Calculations on the (101) surface plane of L10-ordered GaMn (10.9 Å thick film) with DFT (PBEsol) yield a vacuum work function of 4.49 eV.
With DFT (PBE), we obtain for a neutral vacancy on the Se sublattice in a sheet of NbSe2 (niobium(IV) selenide) (cell size N_atoms = 36) a vacuum work function of 5.10 eV.
With DFT (r2SCAN), we obtain for the (10-10) surface of hcp Hf (space group P63/mmc) (11.0 Å film) a vacuum work function of 3.91 eV. In the lab, Hf (P63/mmc) shows a work function of 3.53 eV (thermionic).
With DFT (LDA), we obtain for the (11-20) surface of ZrTiN2 (space group R-3m) (4.6 Å film) a vacuum work function of 3.38 eV.
Calculations on the (100) surface plane of AlCu intermetallic (space group No. 12) (8.6 Å thick film) with DFT (LDA) yield a vacuum work function of 4.68 eV.
Calculations on a sheet of HfZrSe6 (space group Pm) (2 layers) with DFT (PBE) yield a vacuum work function of 5.36 eV.
Calculations on the (010) surface plane of nickel telluride (Ni3Te2) (space group No. 11) (7.5 Å thick film) with DFT (PBE) yield a vacuum work function of 4.47 eV.
Calculations on the (110) surface plane of Ti2CuAl intermetallic (space group No. 47) (4.6 Å thick film) with DFT (r2SCAN) yield a vacuum work function of 4.60 eV.
With DFT (LDA), we obtain for the (11-20) surface plane of hexagonal molybdenum monophosphide (6.4 Å thick film) a vacuum work function of 4.83 eV.
Calculations on the (100) surface of Fe3NiP2 (space group Pmn21) (5.3 Å film) with WC yield a vacuum work function of 4.54 eV.
With DFT (PBEsol), we obtain for the (110) surface plane of vanadium tantalum carbide (VTaC2) (space group No. 123) (8.6 Å thick film) a vacuum work function of 3.88 eV.
With DFT (LDA), we obtain for a (111)-oriented slab of iridium silicide (IrSi2) (about 10 Å thick, with germanium in place of the outermost silicon) a vacuum work function of 4.84 eV.
With DFT (PBEsol), we obtain for the (010) surface plane of PtCuSn2 intermetallic (space group No. 58) (10.5 Å thick film) a vacuum work function of 4.48 eV.
Calculations on a sheet of HfSnS2Se2 (space group Pm) (2 layers) with rev-vdW-DF2 (remark: doubtful) yield a vacuum work function of 5.97 eV.
With PBE+D3(BJ), we obtain for a sheet of WReSe4 (space group Cm) (2 layers) a vacuum work function of 4.12 eV.
With optB88-vdW, we obtain for a (110) film of AgSe (about 10 Å thick) a vacuum work function of 6.04 eV.
Calculations on the (001) surface plane of TiNbCu2 intermetallic (space group No. 10) (8.8 Å thick film) with DFT (PBE) yield a vacuum work function of 4.45 eV.
Calculations on the (110) surface plane of GeSiZr (space group No. 22) (4.4 Å thick film) with DFT (LDA) yield a vacuum work function of 4.06 eV.
Calculations on an atomically thin sheet of ordered ZrS0.5SeTe0.5 (space group No. 6) (1L) with DFT (LDA) (remark: doubtful) yield a vacuum work function of 5.35 eV.
Calculations on the (010) surface plane of iron nickel silicide (Fe3NiSi2) (space group No. 38) (3.9 Å thick film) with DFT (PBEsol) yield a vacuum work function of 4.73 eV.
With DFT (r2SCAN), we obtain for the (100) surface plane of GeTeZr (space group No. 129) (5.8 Å thick film) a vacuum work function of 4.35 eV.
Calculations on the (010) surface of WMoO4 (space group Cmmm) (3.5 Å film) with DFT (PBEsol) yield a vacuum work function of 5.55 eV.
With DFT (r2SCAN), we obtain for the (110) surface of ScGaAl2P4 (space group P4/mmm) (10.3 Å film) a vacuum work function of 4.73 eV.
With DFT (r2SCAN), we obtain for the (111) surface plane of geversite (platinum diantimonide) (11.2 Å thick film) (remark: doubtful: the cells may differ in a second way, such as a distortion that only some of them made, so their differences needn't come from the stated change) a vacuum work function of 4.58 eV.